polar orthorhombic (Pca21) ZrO2 with La on 6.25% of the cation sites and compensating vacancies on 1.56% of the O sites, clamped to the polar phase's (111) plane at +3% biaxial strain, in its own lowest orientation, one quasi-random Zr30La2O63 cell | r2SCAN+rVV10 | effective coordination of La atoms 7.0 | average bond distance of La to its bonded neighbors 2.441 angstrom | effective coordination of Zr atoms 6.3 | average bond distance of Zr to its bonded neighbors 2.149 angstrom | effective coordination of O atoms 3.2 | average bond distance of O to its bonded neighbors 2.156 angstrom
HfO2:La (Pca2₁, 6.25% cation-site substitution, 1.56% of O sites vacant for charge balance), -2% biaxial strain relative to the polar phase's (001) plane, lowest-energy orientation for this phase, one Hf30La2O63 SQS cell | r2SCAN+rVV10 | effective coordination of La atoms 6.4 | average bond distance of La to its bonded neighbors 2.387 angstrom | effective coordination of Hf atoms 6.6 | average bond distance of Hf to its bonded neighbors 2.127 angstrom | effective coordination of O atoms 3.3 | average bond distance of O to its bonded neighbors 2.131 angstrom
tetragonal (P42/nmc) Hf0.5Zr0.5O2 with La on 6.25% of the cation sites and H on 3.12% of the anion sites, stress-free, one quasi-random Hf15Zr15La2O62H2 cell | r2SCAN+rVV10 | effective coordination of La atoms 7.7 | average bond distance of La to its bonded neighbors 2.399 angstrom | effective coordination of Hf atoms 6.3 | average bond distance of Hf to its bonded neighbors 2.125 angstrom | effective coordination of Zr atoms 6.8 | average bond distance of Zr to its bonded neighbors 2.155 angstrom
polar orthorhombic (Pca21) ZrO2 with La on 6.25% of the cation sites and Ta on 6.25% of the cation sites, -2% biaxial strain relative to the polar phase's (001) plane, lowest-energy orientation for this phase, one Zr28La2Ta2O64 SQS cell | r2SCAN+rVV10 | effective coordination of La atoms 6.8 | average bond distance of La to its bonded neighbors 2.370 angstrom | effective coordination of Zr atoms 6.7 | average bond distance of Zr to its bonded neighbors 2.145 angstrom | effective coordination of Ta atoms 6.4 | average bond distance of Ta to its bonded neighbors 2.042 angstrom